Computed values

[r²SCAN] BaAl4Se7 in Pmn2_1, (101)-oriented surface: surface energy = 0.5 J/m²
[r²SCAN] Hf4TiN4 in I4/m, (310)-oriented surface: surface energy = 1.7 J/m²
[r2SCAN+rVV10] CdC2O2N2H6I2 in P-1, (100)-oriented surface: surface energy = 0.2 J/m²
[r²SCAN] HfTi2C2 in R-3m, (0001)-oriented surface: surface energy = 1.8 J/m²
[r²SCAN] NdPdSb in P6_3/mmc, (11-24)-oriented surface: surface energy = 0.9 J/m²
[r²SCAN] Gd3InO6 in R-3, (11-23)-oriented surface: surface energy = 1.2 J/m²
[LDA] HfZr2O in C2/c, (001)-oriented surface: surface energy = 2.1 J/m²
[r²SCAN] GdIr3B2 in P6/mmm, (21-31) surface: surface energy = 2.1 J/m²
[r²SCAN] Nb6RhPd in Pm-3, (210)-oriented surface: surface energy = 2.6 J/m²
[r²SCAN] Pt8Ge in I4/mmm, (211)-oriented surface: surface energy = 1.6 J/m²
[PBEsol] Sr2NiGe3 in Fmmm, (111)-oriented surface, no spin: surface energy = 0.8 J/m²
[r²SCAN] Sr4IrZn3 in Pm, (101)-oriented surface: surface energy = 0.5 J/m²
[r²SCAN] NpPd8 in I4/mmm, (211) surface: surface energy = 1.6 J/m²
[r²SCAN] Y4Pt3Ga in Pmm2, (110)-oriented surface: surface energy = 1.2 J/m²
[r2SCAN+rVV10] chalcopyrite ZnSnAs2 in I-42d, (116)-oriented surface: surface energy = 0.9 J/m²
[r2SCAN+rVV10] Sc5S2 in C2/c, (100)-oriented surface: surface energy = 1.3 J/m²